Calculated properties

| Compound | Symmetry | Functional | Result |
|---|---|---|---|
| PtZn5 | C2/m | r²SCAN | D(E_F) with spin-orbit interaction 0.22 per eV per atom; SOC-corrected cohesive energy 2.34 eV/atom |
| Cu2Sb4Sr3Zn2 | P-3m1 | r2SCAN+rVV10 | D(E_F) with spin-orbit interaction 0.02 per eV per atom |
| AuY6Zn5 | Cmmm | r²SCAN | D(E_F) with spin-orbit interaction 0.74 per eV per atom |
| Ca3Zn6Sn5 | Pmmn | r²SCAN | D(E_F) with spin-orbit interaction 0.29 per eV per atom |
| Ni5Pt2 | C2/m | r²SCAN | D(E_F) with spin-orbit interaction 1.09 per eV per atom; SOC-corrected cohesive energy 4.81 eV/atom |
| Au6Pd5V | Cmmm | r²SCAN | D(E_F) with spin-orbit interaction 0.48 per eV per atom |
| Ga12RhU4 | Im-3m | r²SCAN | D(E_F) with spin-orbit interaction 0.33 per eV per atom |
| Ni3TaZn2 | P4/mmm | r²SCAN | D(E_F) with spin-orbit interaction 0.52 per eV per atom; SOC-corrected cohesive energy 4.26 eV/atom |
| Y2Pd3PtGa4 | P-4m2 | r²SCAN | D(E_F) with spin-orbit interaction 0.56 per eV per atom |
| PTe3Zr3 | P21/m | r2SCAN+rVV10 | D(E_F) with spin-orbit interaction 0.43 per eV per atom |
| La2NiCu3Sb4 | P-4m2 | r²SCAN | D(E_F) with spin-orbit interaction 0.24 per eV per atom |
| LaPt | Pnma | r²SCAN | D(E_F) with spin-orbit interaction 0.54 per eV per atom; SOC-corrected cohesive energy 5.73 eV/atom |
| Ni2Pt2SiSn | P4mm | r²SCAN | D(E_F) with spin-orbit interaction 0.23 per eV per atom |
| TlNiAtO6 | P312 | r2SCAN+U | D(E_F) with spin-orbit interaction 0.12 per eV per atom |
| In5IrSc6 | Immm | r²SCAN | D(E_F) with spin-orbit interaction 0.63 per eV per atom |
| Au4InSc2Y | R-3m | r²SCAN | D(E_F) with spin-orbit interaction 0.48 per eV per atom |